According to r²SCAN+SOC, Al5C3N (P63/mmc) has a conductivity-to-relaxation-time ratio (undoped, a direction, 900 K) of 0.00022 ×10¹⁸ per Ω m s.
At the HSE06+SOC level, ZnGaAsS (R3m) shows an electrical conductivity per relaxation time σ/τ of the undoped material at 900 K of 3.8e-05 ×10¹⁸ per Ω m s.
At the r²SCAN+SOC level, CuTaO3 (C2/m) (remark: The undoped crystal's own electrons and holes change the coefficient by 10 μV/K or more up to 10¹⁸ per cm³ at 900 K, and the second set's often at heavier doping and lower temperature too. Those values hang on the gap, and on giving electrons and holes the same relaxation time. r2SCAN usually makes a gap too narrow. HSE06 gives these bands a gap of 2.84 eV; The holes are so heavy that they may hop rather than move in bands, which the calculation assumes) shows an electrical conductivity per relaxation time σ/τ of the undoped material at 900 K of 0.00019 ×10¹⁸ per Ω m s.
At the r²SCAN+SOC level, Ba4In6O13 (Iba2) (remark: The undoped crystal's own electrons and holes change the coefficient by 10 μV/K or more up to 10¹⁸ per cm³ at 900 K, and the second set's often at heavier doping and lower temperature too. Those values hang on the gap, and on giving electrons and holes the same relaxation time. r2SCAN usually makes a gap too narrow. HSE06 gives these bands a gap of 1.65 eV) shows an electrical conductivity per relaxation time σ/τ of the undoped material at 600 K of 0.00083 ×10¹⁸ per Ω m s and an electrical conductivity per relaxation time σ/τ of the undoped material at 900 K of 0.023 ×10¹⁸ per Ω m s.
According to r²SCAN+SOC, Ag2HgGeSeS3 (Cm) (remark: The undoped crystal's own electrons and holes change the coefficient by 10 μV/K or more up to 10¹⁹ per cm³ at 600 K and up to 10²⁰ at 900 K, and the second set's often at heavier doping and lower temperature too. Those values, of which some even have their sign reversed, hang on the gap, and on giving electrons and holes the same relaxation time. r2SCAN usually makes a gap too narrow. HSE06 gives these bands a gap of 1.04 eV) has an intrinsic σ/τ along the most conductive axis at 300 K of 0.00077 ×10¹⁸ per Ω m s, an intrinsic σ/τ along the most conductive axis at 600 K of 0.13 ×10¹⁸ per Ω m s, an intrinsic σ/τ along the most conductive axis at 900 K of 0.82 ×10¹⁸ per Ω m s, an undoped conductivity-to-relaxation-time ratio in the second most conductive principal direction at 300 K of 0.00069 ×10¹⁸ per Ω m s, an undoped conductivity-to-relaxation-time ratio in the second most conductive principal direction at 600 K of 0.12 ×10¹⁸ per Ω m s and an undoped conductivity-to-relaxation-time ratio in the second most conductive principal direction at 900 K of 0.77 ×10¹⁸ per Ω m s.
At the HSE06+SOC level, Hg2GeSe4 (I-4) shows an electrical conductivity per relaxation time σ/τ of the undoped material at 600 K of 4.9e-05 ×10¹⁸ per Ω m s and an electrical conductivity per relaxation time σ/τ of the undoped material at 900 K of 0.0041 ×10¹⁸ per Ω m s.
According to r²SCAN+SOC, Ag5BiSe4 (Immm) (remark: The undoped crystal's own electrons and holes change the coefficient by 10 μV/K or more up to 10¹⁹ per cm³ at 300 K, up to 10²⁰ at 600 K and up to 10²⁰ at 900 K, and the second set's often at heavier doping and lower temperature too. Those values, of which some even have their sign reversed, hang on the gap, and on giving electrons and holes the same relaxation time. r2SCAN usually makes a gap too narrow. HSE06 gives these bands a gap of 0.43 eV) has an electrical conductivity per relaxation time σ/τ of the undoped material at 300 K of 0.95 ×10¹⁸ per Ω m s, an electrical conductivity per relaxation time σ/τ of the undoped material at 600 K of 4.9 ×10¹⁸ per Ω m s and an electrical conductivity per relaxation time σ/τ of the undoped material at 900 K of 11 ×10¹⁸ per Ω m s.
According to r²SCAN+SOC, BaCdSbF (P4/nmm) (remark: The undoped crystal's own electrons and holes change the coefficient by 10 μV/K or more up to 10¹⁹ per cm³ at 600 K and up to 10¹⁹ at 900 K, and the second set's often at heavier doping and lower temperature too. Those values, of which some even have their sign reversed, hang on the gap, and on giving electrons and holes the same relaxation time. r2SCAN usually makes a gap too narrow. HSE06 gives these bands a gap of 0.65 eV) has a conductivity-to-relaxation-time ratio (undoped, a direction, 300 K) of 0.0024 ×10¹⁸ per Ω m s, a conductivity-to-relaxation-time ratio (undoped, a direction, 600 K) of 0.22 ×10¹⁸ per Ω m s, a conductivity-to-relaxation-time ratio (undoped, a direction, 900 K) of 1.2 ×10¹⁸ per Ω m s, a ratio of c-axis electrical conductivity to relaxation time at 300 K without doping of 8.3e-05 ×10¹⁸ per Ω m s, a ratio of c-axis electrical conductivity to relaxation time at 600 K without doping of 0.0053 ×10¹⁸ per Ω m s and a ratio of c-axis electrical conductivity to relaxation time at 900 K without doping of 0.022 ×10¹⁸ per Ω m s.
At the r²SCAN+SOC level, RuB2 (Pmmn) (remark: The undoped crystal's own electrons and holes change the coefficient by 10 μV/K or more up to 10²¹ per cm³ at 300 K, up to 10²¹ at 600 K and up to 10²¹ at 900 K, and the second set's often at heavier doping and lower temperature too. Those values, of which some even have their sign reversed, hang on the overlap, and on giving electrons and holes the same relaxation time. r2SCAN can close a real gap. HSE06 gives these bands no gap) shows a ratio of c-axis electrical conductivity to relaxation time at 300 K without doping of 220 ×10¹⁸ per Ω m s, a ratio of c-axis electrical conductivity to relaxation time at 600 K without doping of 220 ×10¹⁸ per Ω m s and a ratio of c-axis electrical conductivity to relaxation time at 900 K without doping of 230 ×10¹⁸ per Ω m s.
At the r²SCAN+SOC level, CuAlTeSe (I212121) (remark: The undoped crystal's own electrons and holes change the coefficient by 10 μV/K or more up to 10¹⁸ per cm³ at 900 K, and the second set's often at heavier doping and lower temperature too. Those values hang on the gap, and on giving electrons and holes the same relaxation time. r2SCAN usually makes a gap too narrow. HSE06 gives these bands a gap of 1.70 eV) shows a conductivity-to-relaxation-time ratio (undoped, a direction, 600 K) of 7.5e-05 ×10¹⁸ per Ω m s, a conductivity-to-relaxation-time ratio (undoped, a direction, 900 K) of 0.0058 ×10¹⁸ per Ω m s, an undoped electrical conductivity over relaxation time along the b axis at 600 K of 7.8e-05 ×10¹⁸ per Ω m s, an undoped electrical conductivity over relaxation time along the b axis at 900 K of 0.0060 ×10¹⁸ per Ω m s, a ratio of c-axis electrical conductivity to relaxation time at 600 K without doping of 8e-05 ×10¹⁸ per Ω m s and a ratio of c-axis electrical conductivity to relaxation time at 900 K without doping of 0.0059 ×10¹⁸ per Ω m s.
At the r²SCAN+SOC level, GeTeSe (Immm) (remark: The undoped crystal's own electrons and holes change the coefficient by 10 μV/K or more up to 10²¹ per cm³ at 300 K, up to 10²¹ at 600 K and up to 10²¹ at 900 K, and the second set's often at heavier doping and lower temperature too. Those values hang on the overlap, and on giving electrons and holes the same relaxation time. r2SCAN can close a real gap) shows a ratio of c-axis electrical conductivity to relaxation time at 300 K without doping of 42 ×10¹⁸ per Ω m s, a ratio of c-axis electrical conductivity to relaxation time at 600 K without doping of 43 ×10¹⁸ per Ω m s and a ratio of c-axis electrical conductivity to relaxation time at 900 K without doping of 45 ×10¹⁸ per Ω m s.
According to HSE06+SOC, MgBe2P2 (P-3m1) has a conductivity-to-relaxation-time ratio (undoped, a direction, 600 K) of 2.3e-05 ×10¹⁸ per Ω m s, a conductivity-to-relaxation-time ratio (undoped, a direction, 900 K) of 0.0028 ×10¹⁸ per Ω m s, a ratio of c-axis electrical conductivity to relaxation time at 600 K without doping of 2.4e-05 ×10¹⁸ per Ω m s and a ratio of c-axis electrical conductivity to relaxation time at 900 K without doping of 0.0028 ×10¹⁸ per Ω m s.
According to HSE06+SOC, 2H-silver indium oxide (P63/mmc) has an electrical conductivity per relaxation time σ/τ of the undoped material at 900 K of 0.00068 ×10¹⁸ per Ω m s.
According to r²SCAN+SOC, Rb2As3 (Fmmm) (remark: The undoped crystal's own electrons and holes change the coefficient by 10 μV/K or more up to 10¹⁸ per cm³ at 600 K and up to 10¹⁹ at 900 K, and the second set's often at heavier doping and lower temperature too. Those values hang on the gap, and on giving electrons and holes the same relaxation time. r2SCAN usually makes a gap too narrow. HSE06 gives these bands a gap of 0.93 eV) has an electrical conductivity per relaxation time σ/τ of the undoped material at 600 K of 0.0093 ×10¹⁸ per Ω m s and an electrical conductivity per relaxation time σ/τ of the undoped material at 900 K of 0.14 ×10¹⁸ per Ω m s.
According to r²SCAN+SOC, HfTi2Ni4As4 (Pm) (remark: The undoped crystal's own electrons and holes change the coefficient by 10 μV/K or more up to 10²⁰ per cm³ at 300 K, up to 10²¹ at 600 K and up to 10²¹ at 900 K, and the second set's often at heavier doping and lower temperature too. Those values, of which some even have their sign reversed, hang on the overlap, and on giving electrons and holes the same relaxation time. r2SCAN can close a real gap. HSE06 gives these bands no gap) has an intrinsic σ/τ along the most conductive axis at 300 K of 29 ×10¹⁸ per Ω m s, an intrinsic σ/τ along the most conductive axis at 600 K of 37 ×10¹⁸ per Ω m s, an intrinsic σ/τ along the most conductive axis at 900 K of 44 ×10¹⁸ per Ω m s, an undoped conductivity-to-relaxation-time ratio in the second most conductive principal direction at 300 K of 16 ×10¹⁸ per Ω m s, an undoped conductivity-to-relaxation-time ratio in the second most conductive principal direction at 600 K of 18 ×10¹⁸ per Ω m s and an undoped conductivity-to-relaxation-time ratio in the second most conductive principal direction at 900 K of 19 ×10¹⁸ per Ω m s.
At the HSE06+SOC level, BaPdTe (I41md) shows a conductivity-to-relaxation-time ratio (undoped, a direction, 600 K) of 0.00037 ×10¹⁸ per Ω m s, a conductivity-to-relaxation-time ratio (undoped, a direction, 900 K) of 0.025 ×10¹⁸ per Ω m s, a ratio of c-axis electrical conductivity to relaxation time at 600 K without doping of 0.0011 ×10¹⁸ per Ω m s and a ratio of c-axis electrical conductivity to relaxation time at 900 K without doping of 0.052 ×10¹⁸ per Ω m s.
At the r²SCAN+SOC level, BaAuScSe3 (P21/m) (remark: The undoped crystal's own electrons and holes change the coefficient by 10 μV/K or more up to 10¹⁹ per cm³ at 600 K and up to 10²⁰ at 900 K, and the second set's often at heavier doping and lower temperature too. Those values, of which some even have their sign reversed, hang on the gap, and on giving electrons and holes the same relaxation time. r2SCAN usually makes a gap too narrow. HSE06 gives these bands a gap of 0.87 eV) shows an intrinsic σ/τ along the most conductive axis at 300 K of 0.0022 ×10¹⁸ per Ω m s, an intrinsic σ/τ along the most conductive axis at 600 K of 0.23 ×10¹⁸ per Ω m s, an intrinsic σ/τ along the most conductive axis at 900 K of 1.3 ×10¹⁸ per Ω m s, an undoped conductivity-to-relaxation-time ratio in the second most conductive principal direction at 300 K of 0.0010 ×10¹⁸ per Ω m s, an undoped conductivity-to-relaxation-time ratio in the second most conductive principal direction at 600 K of 0.13 ×10¹⁸ per Ω m s and an undoped conductivity-to-relaxation-time ratio in the second most conductive principal direction at 900 K of 0.76 ×10¹⁸ per Ω m s.
At the HSE06 level, ErAgSn (P63mc) shows a conductivity-to-relaxation-time ratio (undoped, a direction, 300 K) of 120 ×10¹⁸ per Ω m s, a conductivity-to-relaxation-time ratio (undoped, a direction, 600 K) of 120 ×10¹⁸ per Ω m s, a conductivity-to-relaxation-time ratio (undoped, a direction, 900 K) of 120 ×10¹⁸ per Ω m s, a ratio of c-axis electrical conductivity to relaxation time at 300 K without doping of 43 ×10¹⁸ per Ω m s, a ratio of c-axis electrical conductivity to relaxation time at 600 K without doping of 44 ×10¹⁸ per Ω m s and a ratio of c-axis electrical conductivity to relaxation time at 900 K without doping of 46 ×10¹⁸ per Ω m s.
According to r²SCAN+SOC, BaSrGaGeN (P21/m) (remark: The undoped crystal's own electrons and holes change the coefficient by 10 μV/K or more up to 10¹⁹ per cm³ at 300 K, up to 10²⁰ at 600 K and up to 10²⁰ at 900 K, and the second set's often at heavier doping and lower temperature too. Those values hang on the gap, and on giving electrons and holes the same relaxation time. r2SCAN usually makes a gap too narrow. HSE06 gives these bands a gap of 0.37 eV) has an intrinsic σ/τ along the most conductive axis at 300 K of 1.1 ×10¹⁸ per Ω m s, an intrinsic σ/τ along the most conductive axis at 600 K of 7.4 ×10¹⁸ per Ω m s, an intrinsic σ/τ along the most conductive axis at 900 K of 17 ×10¹⁸ per Ω m s, an undoped conductivity-to-relaxation-time ratio in the second most conductive principal direction at 300 K of 0.25 ×10¹⁸ per Ω m s, an undoped conductivity-to-relaxation-time ratio in the second most conductive principal direction at 600 K of 1.6 ×10¹⁸ per Ω m s and an undoped conductivity-to-relaxation-time ratio in the second most conductive principal direction at 900 K of 3.6 ×10¹⁸ per Ω m s.
According to r²SCAN+SOC, Li4Ba3Sn8 (C2/m) (remark: The undoped crystal's own electrons and holes change the coefficient by 10 μV/K or more up to 10²⁰ per cm³ at 300 K, up to 10²¹ at 600 K and up to 10²¹ at 900 K, and the second set's often at heavier doping and lower temperature too. Those values, of which some even have their sign reversed, hang on the overlap, and on giving electrons and holes the same relaxation time. r2SCAN can close a real gap. HSE06 gives these bands no gap) has an intrinsic σ/τ along the most conductive axis at 300 K of 90 ×10¹⁸ per Ω m s, an intrinsic σ/τ along the most conductive axis at 600 K of 94 ×10¹⁸ per Ω m s, an intrinsic σ/τ along the most conductive axis at 900 K of 100 ×10¹⁸ per Ω m s, an undoped conductivity-to-relaxation-time ratio in the second most conductive principal direction at 300 K of 38 ×10¹⁸ per Ω m s, an undoped conductivity-to-relaxation-time ratio in the second most conductive principal direction at 600 K of 37 ×10¹⁸ per Ω m s and an undoped conductivity-to-relaxation-time ratio in the second most conductive principal direction at 900 K of 39 ×10¹⁸ per Ω m s.
According to HSE06+SOC, BaSr2AsN (P4/mmm) has a conductivity-to-relaxation-time ratio (undoped, a direction, 300 K) of 3.1e-05 ×10¹⁸ per Ω m s, a conductivity-to-relaxation-time ratio (undoped, a direction, 600 K) of 0.013 ×10¹⁸ per Ω m s, a conductivity-to-relaxation-time ratio (undoped, a direction, 900 K) of 0.14 ×10¹⁸ per Ω m s, a ratio of c-axis electrical conductivity to relaxation time at 300 K without doping of 0.00019 ×10¹⁸ per Ω m s, a ratio of c-axis electrical conductivity to relaxation time at 600 K without doping of 0.062 ×10¹⁸ per Ω m s and a ratio of c-axis electrical conductivity to relaxation time at 900 K without doping of 0.57 ×10¹⁸ per Ω m s.
At the r²SCAN+SOC level, Cu2HgSnTeSe3 (Cm) (remark: The undoped crystal's own electrons and holes change the coefficient by 10 μV/K or more up to 10²⁰ per cm³ at 300 K, up to 10²⁰ at 600 K and up to 10²⁰ at 900 K, and the second set's often at heavier doping and lower temperature too. Those values, of which some even have their sign reversed, hang on the overlap, and on giving electrons and holes the same relaxation time. r2SCAN can close a real gap) shows a smallest principal value of intrinsic σ/τ at 300 K of 2.0 ×10¹⁸ per Ω m s, a smallest principal value of intrinsic σ/τ at 600 K of 4.0 ×10¹⁸ per Ω m s and a smallest principal value of intrinsic σ/τ at 900 K of 6.8 ×10¹⁸ per Ω m s.
At the HSE06+SOC level, BaP8 (P-1) shows an intrinsic σ/τ along the most conductive axis at 900 K of 0.0016 ×10¹⁸ per Ω m s, an undoped conductivity-to-relaxation-time ratio in the second most conductive principal direction at 900 K of 0.0013 ×10¹⁸ per Ω m s and a smallest principal value of intrinsic σ/τ at 900 K of 0.00086 ×10¹⁸ per Ω m s.
According to HSE06+SOC, niobium trisulfide-I has an intrinsic σ/τ along the most conductive axis at 600 K of 0.00063 ×10¹⁸ per Ω m s, an intrinsic σ/τ along the most conductive axis at 900 K of 0.038 ×10¹⁸ per Ω m s, an undoped conductivity-to-relaxation-time ratio in the second most conductive principal direction at 600 K of 0.00043 ×10¹⁸ per Ω m s, an undoped conductivity-to-relaxation-time ratio in the second most conductive principal direction at 900 K of 0.023 ×10¹⁸ per Ω m s, a smallest principal value of intrinsic σ/τ at 600 K of 0.00015 ×10¹⁸ per Ω m s and a smallest principal value of intrinsic σ/τ at 900 K of 0.0066 ×10¹⁸ per Ω m s.
According to r²SCAN+SOC, Ba2MgP2 (Ibam) (remark: The undoped crystal's own electrons and holes change the coefficient by 10 μV/K or more up to 10¹⁸ per cm³ at 900 K, and the second set's often at heavier doping and lower temperature too. Those values hang on the gap, and on giving electrons and holes the same relaxation time. r2SCAN usually makes a gap too narrow. HSE06 gives these bands a gap of 1.27 eV) has an electrical conductivity per relaxation time σ/τ of the undoped material at 600 K of 0.00049 ×10¹⁸ per Ω m s and an electrical conductivity per relaxation time σ/τ of the undoped material at 900 K of 0.020 ×10¹⁸ per Ω m s.
According to r²SCAN+SOC, YbHgSn (P63mc) (remark: The undoped crystal's own electrons and holes change the coefficient by 10 μV/K or more up to 10²¹ per cm³ at 300 K, up to 10²¹ at 600 K and up to 10²¹ at 900 K, and the second set's often at heavier doping and lower temperature too. Those values, of which some even have their sign reversed, hang on the overlap, and on giving electrons and holes the same relaxation time. r2SCAN can close a real gap) has a conductivity-to-relaxation-time ratio (undoped, a direction, 300 K) of 98 ×10¹⁸ per Ω m s, a conductivity-to-relaxation-time ratio (undoped, a direction, 600 K) of 150 ×10¹⁸ per Ω m s, a conductivity-to-relaxation-time ratio (undoped, a direction, 900 K) of 200 ×10¹⁸ per Ω m s, a ratio of c-axis electrical conductivity to relaxation time at 300 K without doping of 33 ×10¹⁸ per Ω m s, a ratio of c-axis electrical conductivity to relaxation time at 600 K without doping of 49 ×10¹⁸ per Ω m s and a ratio of c-axis electrical conductivity to relaxation time at 900 K without doping of 70 ×10¹⁸ per Ω m s.
At the HSE06+SOC level, LaAlTe2 (Pm) shows a smallest principal value of intrinsic σ/τ at 300 K of 1.1e-05 ×10¹⁸ per Ω m s, a smallest principal value of intrinsic σ/τ at 600 K of 0.0069 ×10¹⁸ per Ω m s and a smallest principal value of intrinsic σ/τ at 900 K of 0.079 ×10¹⁸ per Ω m s.
According to HSE06+SOC, tungsten sulfoselenide (WSeS) (P-3m1) has a conductivity-to-relaxation-time ratio (undoped, a direction, 900 K) of 0.0031 ×10¹⁸ per Ω m s and a ratio of c-axis electrical conductivity to relaxation time at 900 K without doping of 0.0016 ×10¹⁸ per Ω m s.
At the HSE06+SOC level, KHgSb (P63/mmc) shows an electrical conductivity per relaxation time σ/τ of the undoped material at 300 K of 0.017 ×10¹⁸ per Ω m s, an electrical conductivity per relaxation time σ/τ of the undoped material at 600 K of 0.62 ×10¹⁸ per Ω m s and an electrical conductivity per relaxation time σ/τ of the undoped material at 900 K of 2.5 ×10¹⁸ per Ω m s.
At the r²SCAN+SOC level, SrCuP (P63/mmc) (remark: The undoped crystal's own electrons and holes change the coefficient by 10 μV/K or more up to 10²⁰ per cm³ at 300 K, up to 10²⁰ at 600 K and up to 10²⁰ at 900 K, and the second set's often at heavier doping and lower temperature too. Those values hang on the overlap, and on giving electrons and holes the same relaxation time. r2SCAN can close a real gap. HSE06 gives these bands a gap of 0.35 eV) shows an electrical conductivity per relaxation time σ/τ of the undoped material at 300 K of 8.4 ×10¹⁸ per Ω m s, an electrical conductivity per relaxation time σ/τ of the undoped material at 600 K of 13 ×10¹⁸ per Ω m s and an electrical conductivity per relaxation time σ/τ of the undoped material at 900 K of 19 ×10¹⁸ per Ω m s.
According to r²SCAN+SOC, HfZrS6 (Pm) has an intrinsic σ/τ along the most conductive axis at 900 K of 0.0046 ×10¹⁸ per Ω m s, an undoped conductivity-to-relaxation-time ratio in the second most conductive principal direction at 900 K of 0.0012 ×10¹⁸ per Ω m s and a smallest principal value of intrinsic σ/τ at 900 K of 0.00021 ×10¹⁸ per Ω m s.
At the r²SCAN+SOC level, Ag9GaS6 (P1) (remark: The undoped crystal's own electrons and holes change the coefficient by 10 μV/K or more up to 10¹⁹ per cm³ at 600 K and up to 10²⁰ at 900 K, and the second set's often at heavier doping and lower temperature too. Those values, of which some even have their sign reversed, hang on the gap, and on giving electrons and holes the same relaxation time. r2SCAN usually makes a gap too narrow. HSE06 gives these bands a gap of 0.89 eV) shows a smallest principal value of intrinsic σ/τ at 300 K of 0.0014 ×10¹⁸ per Ω m s, a smallest principal value of intrinsic σ/τ at 600 K of 0.14 ×10¹⁸ per Ω m s and a smallest principal value of intrinsic σ/τ at 900 K of 0.78 ×10¹⁸ per Ω m s.